DFT results

[HSE06-D3(BJ)//r2SCAN+rVV10] clean, unpassivated diamond(100) (2 × 1) with non-buckled dimers, etch step F2(g) → 2 F (each on 1 C) (F2 breaking its F-F bond), computational cell spanning 1.01 nm² in the surface plane (remark: not checked against measurements; r2SCAN+rVV10's magnetism here may be an artefact): reaction energy (from the separated reactants to the product) = -7.39 eV
[DD-PBE0 on HSE06 geometries] monoclinic HfO2 (space group P21/c), Lu on Hf's site next to Ta on Hf's site, charge -1, spin 1/2, about C1 symmetry, nucleus: Hf with 7 O at 2.01 to 2.27 Å, 3.39 Å from the atom with the most spin: net spin on the atom (in its Voronoi cell) = 0.010 electrons
[ωB97X-D3(BJ)] the gas-phase protolysis CrO2Cl2 + H2O2 → CrO2(OOH)Cl + HCl: activation entropy at 298 K and 1 bar (from separated reactants, singlet path) = -174.3 J/(mol K), zero-point contribution to the activation enthalpy (from separated reactants, singlet path) = -1.2 kJ/mol
[PBEsol ΔSCF on r2SCAN+rVV10 geometries] α-quartz SiO2(0001) with a geminal silanol density of 9.7 nm⁻², N atom (in C11H25HfN3; bonded to 2 C and Hf) of reacted HfCp(NMe2)3 (turned into C11H25HfN3 (with H2 from the slab, on O)), adsorbed at a surface density of 0.70 × 10¹⁴ per cm² (remark: not checked against measurements; other products may be lower): core-level N 1s binding-energy shift (relative to N bonded to 2 C and Hf in gaseous HfCp(NMe2)3, a mean over 3 such atoms) = 1.03 eV
[r2SCAN+rVV10 with HSE06 band edges] AlSb, Pd in an interstitial position (Pd_i), best-case growth conditions for incorporation, μ_Pd = -1.36 eV with the elemental standard state as zero (remark: a lower state may be missing; not checked against measurements): formation energy with Fermi level at valence band top (charge 0) = 1.60 eV, formation energy with Fermi level at valence band top (charge -1) = 3.42 eV, formation energy with Fermi level at valence band top (charge -2) = 5.22 eV, formation energy with Fermi level in mid gap = 1.60 eV
[RPBE + defect scattering theory] Al2Ca (space group Fd-3m), interstitial O next to a vacancy of Ca (remark: not checked against measurements): residual resistivity in the dilute limit = 15.1 μΩ cm per at.%
[r2SCAN+rVV10] Sc,V-codoped polar orthorhombic HfO2 (Pca2₁) with 9.38% Sc and 9.38% V on the cation sites, fully relaxed, single Hf26Sc3V3O64 SQS (remark: not checked against measurements; uncertain, as one strain is very soft): Hill bulk modulus = 143 GPa, Hill shear modulus = 73 GPa
[DFT (r2SCAN)] non-crystalline In–Ga–Zn oxide with [In]:[Ga]:[Zn] = 10:1:1, In atom (bonded to 5 O; 2.97 Å from the defect) at interstitial H (charge -1; as a hydroxyl; nearest metals In at 2.7 Å, In at 2.8 Å, In at 2.8 Å, In at 3.0 Å and In at 3.0 Å) (remark: not checked against measurements; a learned potential made the glass; metals trap two of the electrons, and in HSE06 such forms are almost never as stable as charge +1; includes a lasting rearrangement of the glass; without the cell's charged background, about 0.2 eV higher per unit of positive charge; with the core hole its sign may differ): initial-state In 1s binding-energy shift (relative to its element's mean in the defect-free film) = 0.37 eV, initial-state In 1s binding-energy shift (relative to the same atom without the defect) = 0.16 eV
[r2SCAN+rVV10] InMe3/Nb(110) adsorption system with no coadsorbates, molecular adsorption, coverage 0.81 nm⁻² (remark: at best metastable, as a reacted form is lower in r2SCAN+rVV10): deformation energy of the surface = 0.57 eV, deformation energy of the adsorbate = 2.53 eV, interaction energy of the deformed adsorbate and surface = -5.42 eV, nonlocal dispersion term of the adsorption energy = -0.51 eV
[ωB97X-D3(BJ)] saddle point on the gas-phase ligand-exchange path from Ta(CH3)3Cl2 + SiH3N(CH3)2 to Ta(N(CH3)2)(CH3)2Cl2 + SiH3CH3, S = 0 pathway: Ta-C distance (breaking bond) = 2.41 Å, Ta-C Mayer bond order (breaking bond) = 0.52, Si-N distance (breaking bond) = 1.87 Å, Si-N Mayer bond order (breaking bond) = 0.75, Ta-N distance (forming bond) = 2.23 Å, Ta-N Mayer bond order (forming bond) = 0.56
[r2SCAN+rVV10] (111)-oriented bixbyite In2O3 with a hydroxylated surface (bridging OH: 3.4 nm⁻²), band of the O-H stretch of weakly hydrogen-bonded OH bonded to three In (one mode per cell) at the reacting site after the step O-H* + HfCl4 → O-HfCl3* + HCl, cell covering 1.8 square nanometres (remark: the product may have lower forms): mean length of the stretching bonds = 0.971 Å, Cartesian force constant between the bond's two atoms (along the bond) = 46.0 eV/Å², hydrogen-bond length from H to Cl = 2.51 Å
[r2SCAN+rVV10] monolayer SnSiSeTe adopting the SnS structure, with Si and Se located above Sn and Te, in a form that is relaxed from a start with the two planes slid opposite ways, and the metals close together between the chalcogens, on the polar form's lattice (remark: not checked against measurements; the gap closes away from the polar form, so it's sensitive to the k-mesh): energy relative to the polar form = -365.58 meV per 4-atom cell
[transition-state theory on ωB97M-V//r2SCAN+rVV10] clean NiO(100) surface, ligand transfer O* + SF4 → O-SF3* + F*, which hands F to a top Ni atom (originally bonded to 5 O), simulation cell with a 1.38 nm² cross-section parallel to the surface (remark: not checked against measurements; a lower path may exist): log10 of the rate of crossing the barrier in s⁻¹ (from the gas at 1 Torr, per free site, 150 °C) = 3.2, log10 of the rate of crossing the barrier in s⁻¹ (from the gas at 1 Torr, per free site, 250 °C) = 2.7, log10 of the rate of crossing the barrier in s⁻¹ (from the gas at 1 Torr, per free site, 350 °C) = 2.4, log10 of the rate constant of crossing the barrier in s⁻¹ (from the adsorbed state, 150 °C) = 5.4, log10 of the rate constant of crossing the barrier in s⁻¹ (from the adsorbed state, 250 °C) = 6.8, log10 of the rate constant of crossing the barrier in s⁻¹ (from the adsorbed state, 350 °C) = 7.8
[RPBE-D3//r2SCAN+rVV10] N2O adsorbed on Ge(100)-(2×1) with one OH and one H per dimer, all OH on the same side of the row, molecular adsorption, coverage 0.78 nm⁻² (remark: not checked against measurements; at best metastable, as a reacted form is lower in r2SCAN+rVV10): adsorption energy (negative if bound) = -0.22 eV
[DD-r2SCAN] Si, Se–B defect pair (Se_Si–B_Si), most favourable atomic arrangement for each defect charge: relaxation volume (charge 0) = -11.0 Å³, slope of the formation energy with tensile biaxial strain in the (001) plane (charge 0) = 86 meV/%, slope of the formation energy with tensile strain under uniaxial stress along [110] (charge 0, minimum over orientations) = 28 meV/%, slope of the formation energy with tensile strain under uniaxial stress along [110] (charge 0, maximum over orientations) = 53 meV/%
[rev-vdW-DF2] a 4-atom Zn cluster on β-Si3N4(10-10) with 4.5 NH2 and 4.5 NH per nm², lowest form found, unreacted with the surface (remark: the same calculation in r2SCAN+rVV10 missed its lab check; may include a change of the surface itself): binding energy per atom against isolated adatoms (positive if bound) = 0.18 eV, energy to detach one atom as an isolated adatom = 0.60 eV, energy per atom relative to the bulk metal = 0.73 eV, binding energy per atom against free atoms (positive if bound) = 0.38 eV, energy to split into adsorbed clusters of 2 and 2 atoms = 0.61 eV
[ωB97M-V/SMD//B3LYP-D4] OH⁻-induced splitting of Ge(OGeH3)2(OH)-OGeH3 (GeO2 model cluster) at its Ge–O bond under aqueous conditions, microsolvated by 3 extra waters, 1 mol/L etchant, associative route (remark: this method missed its lab check): Gibbs energy of the reactant complex relative to the separated reactants (25 °C) = -3.7 kJ/mol, Gibbs energy of the first transition state relative to the separated reactants (Ge-O forms and 2 H transfers, 25 °C) = 36.9 kJ/mol, Gibbs energy of the intermediate relative to the separated reactants (adduct, 25 °C) = -5.5 kJ/mol, Gibbs energy of the second transition state relative to the separated reactants (Ge-O breaks, 25 °C) = 28.9 kJ/mol, Gibbs energy of the product complex relative to the separated reactants (25 °C) = 3.7 kJ/mol
[DFT (r2SCAN)] non-crystalline In–Ga–Zn oxide with [In]:[Ga]:[Zn] = 4:1:1, O atom (bonded to 2 In and 1 Zn; to 3 In and 1 Zn without the defect; 2.99 Å from the defect) at an O vacancy (charge +2; the missing O was bonded to 2 In and 1 Zn; nearest metals Zn at 1.9 Å, In at 1.9 Å, In at 2.3 Å, In at 3.1 Å and In at 3.2 Å) (remark: such values missed their lab check; a learned potential made the glass): quadrupole coupling C_Q of ¹⁷O = -4.43 MHz, field-gradient asymmetry η = 0.66
[harmonic transition-state theory on optB88-vdW//rev-vdW-DF2] reaction CoCp2* → Co(Cp)* + (Cp)* on Co/Si-terminated CoSi(100) precovered with 1.9 (Cp) per nm², 1.56 nm² of surface per periodic cell (remark: the same calculation in rev-vdW-DF2 missed its lab check on clean surfaces' barriers; a lower path may have been missed; DFT didn't follow the whole path; may be too fast, as any rise to the separated fragments isn't counted): log10 of the forward rate constant in s⁻¹ (200 °C) = -5.3, log10 of the forward rate constant in s⁻¹ (300 °C) = -2.3, log10 of the forward rate constant in s⁻¹ (400 °C) = -0.1, log10 of the reaction probability per collision from the gas (300 °C, if the layer doesn't block it) = -8.3
[rev-vdW-DF2] SiH3SiH2 adsorbed on Si-terminated tetragonal MoSi2(112) precovered with 6.5 Br per nm², 1.24 nm² cell (remark: this method missed its lab check on clean surfaces; the surface itself rearranges; the layer rearranges into a higher form than its reference, and a lower one may exist; the layer has a lower arrangement that the search missed): formation energy (against SiH4(g) and H2(g)) = -0.12 eV, change in adsorption energy from the clean surface (positive if weaker) = 0.80 eV
[LAK ΔSCF on r2SCAN geometries] amorphous Ga-Zn oxide (Ga:Zn = 2:1), O atom (of a hydroxyl; neighbours Ga at 1.84 Å (which has 4 O), Zn at 2.00 Å (4 O); H at 0.973 Å; 0.97 Å from the defect) at interstitial H (charge +1; as a hydroxyl; nearest metals Ga at 2.5 Å, Zn at 2.6 Å, Ga at 3.2 Å, Zn at 3.3 Å and Ga at 3.3 Å) (remark: a learned potential made the glass; includes a lasting rearrangement of the glass; without the cell's charged background, about 0.2 eV higher per unit of positive charge): core-level O 1s binding-energy shift (relative to its element's mean in the defect-free film) = 1.60 eV
[ωB97M-V/SMD//B3LYP-D4] intermediate in the aqueous cleavage of the Si-C bond of Si(OH)2F-CH2SiH3 (a cluster model of SiC or SiCO) by HF with H3O⁺, 3 further explicit waters, etchant at 1 mol/L, its parts already together, associative path; at this point: adduct: Si-C Wiberg bond order (bond to the leaving group) = 0.76, intrinsic atomic orbital charge on the central Si = 1.87 e, intrinsic atomic orbital charge on the leaving C = -1.12 e
[TASK] vacant arsenic site near the boundary between the Al2O3 overlayer and indium-terminated InAs(001), d = 2.0 Å from interface 1 on the InAs side, upper InAs (001) face with cation termination contacting Al2O3, 4×In coordination (remark: one site in one model; a nearby site is lower; a lower state of another sort isn't counted; includes a wider rearrangement of the stack; the defect moves or rebonds away from this site; not converged with the cell's size; the same calculation in HSE06 missed its lab check): effective correlation energy U (charge +2) = -0.37 eV
[r2SCAN+rVV10] silver diffusing through bulk copper (remark: the same calculation in r2SCAN missed its lab check): migration barrier of the pair of substitutional Ag and a vacancy on Cu sites = 0.82 eV
[r2SCAN ΔSCF on r2SCAN+rVV10 geometries] bare Co(0001), surface Co atom (bonded to 9 Co, and to O and C of the adsorbate; 0.1 Å above the adsorbate-free surface's top heavy atom; one of 3 alike) beside intact adsorbed W(CO)6, coverage 1.19 per nm² (remark: its lab check passed, but had no case like this; at best metastable, as a reacted form is lower; about the mean of a spin-split line): core-level Co 2p3/2 binding-energy shift (relative to the substrate's own line) = -0.13 eV, initial-state part of the Co 2p3/2 shift (relative to the substrate's own line) = -0.15 eV, final-state (screening) part of the Co 2p3/2 shift (relative to the substrate's own line) = 0.02 eV
[RPBE//rev-vdW-DF2] the reaction SiH4* + Br* → SiH3* + HBr* on Si-terminated NbSi2(10-12) precovered with 6.5 Br per nm², 1.53 nm² cell (remark: the surface itself rearranges; the barrier may be too high, as the path starts above the reactants' lowest state; the layer rearranges into a higher form than its reference, and a lower one may exist): activation barrier from the separately adsorbed reactants = 2.63 eV, reverse activation barrier from the separately adsorbed products = 2.13 eV
[HISS] ordered Hf0.5Zr0.5O2 (space group No. 7), H–W defect pair (H_i–W_Hf), total spin moment of 2 μB in the -1 charge state and 1 μB in the -2 charge state, with a metastable structure in the -2 charge state (remark: such values missed their lab check): vertical photoionization energy (electron release from charge -2) = 2.29 eV
[hybrid DFT (HSE06)] hexagonal GeO2, Y on the Ge site (Y_Ge), charge 0, spin 1/2, about C1 symmetry, nucleus: Ge with 4 O at 1.73 to 1.74 Å, 4.43 Å from the atom with the most spin (remark: a lower, rearranged state exists; the isotropic part lacks core polarization): isotropic ⁷³Ge hyperfine coupling a = 0.77 MHz, axial ⁷³Ge hyperfine coupling b (A∥ = a + 2b) = -0.02 MHz
[hybrid DFT (HSE06)] Pb2ZrTiO6 (space group R3m), Pd on Ti's site (remark: a charge may not be stable; a further charge may be stable): highest stable charge = 0.00 e
[RPBE//rev-vdW-DF2] reaction Al(N(CH3)2)(iPr-amd)* → Al(iPr-amd)* + N(CH3)2* on Al/Cu-terminated η2-CuAl(001) (axes b < c < a), iPr-amd: N,N'-diisopropylacetamidinate (remark: this method puts whole depositions too far uphill): reaction energy (each species adsorbed separately) = 0.66 eV
[DFT (r2SCAN)] H/Si0.5Ge0.5(100)-(2×1) (1 H per dimer atom) + HCl (4.9 nm⁻²), recoil ejection of SiHCl2 from the surface, whole SiHCl2 group kicked along the outward surface normal, 1 Si–Ge bond to the surface, group's Si atom 2.42 Å below the topmost atom, 1.22 nm² cell, 0 K (remark: Bader's method divides the host's own bonds unreliably): Bader charge of the kicked Si (before the kick) = 2.08 e, mean Bader charge of the Ge bonded to it (before the kick) = -0.11 e
[HSE06 on r2SCAN geometries] indium gallium oxide (amorphous, 1 In per 2 Ga), O atom (bonded to 2 In and 1 Ga; 3.01 Å from the defect) at an O vacancy (charge +2; the missing O was bonded to 3 Ga; nearest metals Ga at 1.9 Å, Ga at 2.1 Å, Ga at 2.4 Å, Ga at 3.1 Å and In at 3.3 Å) (remark: such values missed their lab check; a learned potential made the glass): quadrupole coupling C_Q of ¹⁷O = 6.11 MHz